Compound; Symmetry; Case; Functional; Remark; Result
K12Au5Bi; Immm; -; r²SCAN; -; "crystal density 3.86 g/cm3; E_hull (compound itself excluded from the hull) 32 meV/atom; cohesion energy 1.93 eV/atom; DOS at the Fermi level 0.37 per eV per atom"
tetragonal Cu-Ag compound Cu5Ag; P4/mmm, no. 123; (110) surface; r²SCAN; -; WF 4.42 eV
orthorhombic bismuth manganite; -; (001) surface; r2SCAN+rVV10; -; surface energy γ 1.02 J/m^2
orthorhombic Sr-Pt-Ga compound Sr2PtGa; Amm2, no. 38; -; r²SCAN; -; bulk elastic modulus 40 GPa
triclinic Ba9Nb2O(CN2)N8; P-1, no. 2; -; strained cells' stresses (r2SCAN); -; longitudinal elastic stiffness given to AMSET 95 GPa
orthorhombic potassium calcium vanadium fluoride (KCaV2F9); C2221, no. 20; -; r2SCAN+U, with PBEsol+U's ε∞; -; "maximum thickness-mode coupling k_t² for longitudinal bulk acoustic waves 0.0 %; maximum longitudinal piezoelectric voltage coefficient 12.1 mV m/N; highest thin-film figure of merit for energy harvesting (e31,f²/ε) 0.2 GPa; maximum thickness-shear mode (TSM) coupling k² 0.2 %"
Cu3AlSe4; I-42m; -; r²SCAN; metallic, and in good metals electrons carry most of the heat; "average sound velocity v_m 2.02 km/s; highest acoustic velocity v_max over all propagation directions 4.57 km/s; speed of the slowest acoustic mode in its slowest direction 1.06 km/s; polycrystalline specific acoustic impedance ρv_L 22.6 MRayl; Cahill's glass limit of the phonon thermal conductivity at 300 K 0.54 W/m·K"
orthorhombic Hf3GeC; Cmcm, no. 63; -; the bands' velocities (r2SCAN, with PBEsol's spin-orbit correction); -; r2SCAN plasma energy including any spin-orbit correction 4.02 eV
tetragonal Ta-Ru compound TaRu2; I4/mmm, no. 139; (103) surface; r2SCAN+rVV10; -; WF 4.82 eV
gold; -; -; r²SCAN; -; "root mean square Fermi velocity 14.46 10⁵ m/s; plasma frequency along the a axis 9.15 eV; ħω_p,b 9.15 eV; ħω_p,c 9.15 eV"
tetragonal Mg5Te4S; I-4, no. 82; temperature: 300, mass of: Mg, mass: 112.4; Boltzmann equation in r2SCAN+rVV10, with Mg's mass set to 112.4; -; "κ_l,avg (300 K, BTE, r2SCAN, mass of one element modified) 5.54 W/m·K; lattice thermal conductivity along the most conductive direction at 300 K (BTE, r2SCAN, atomic mass of one element changed) 5.75 W/m·K; lattice thermal conductivity along the least conductive direction at 300 K (BTE, r2SCAN, one element's atomic mass modified) 5.12 W/m·K; ratio of maximum to minimum directional lattice thermal conductivity at 300 K from the Boltzmann transport equation with r2SCAN and an altered atomic mass for one element 1.12; mean phonon thermal conductivity of the isotopically pure crystal at 300 K from the Boltzmann transport equation in r2SCAN, with the mass of one element altered 5.72 W/m·K; average phonon linewidth-to-frequency ratio at 300 K from the r2SCAN Boltzmann transport equation with the mass of one element modified 1.04 %"
orthorhombic scandium molybdenum oxide (ScMoO4); Pbcn, no. 60; -; r2SCAN+U; -; computed minimum vertical gap between the valence and conduction bands 1.22 eV